First-principles data

crystal, space group, theory, remark, alloy formation enthalpy from the Cmcm parent compounds SrLaNaSSe2 and SrLaLiSSe2 [meV atom⁻¹]
ordered SrLaNa0.5Li0.5SSe2, Amm2, MS0, doubtful: it includes the strain energy of another functional's geometry, 1.119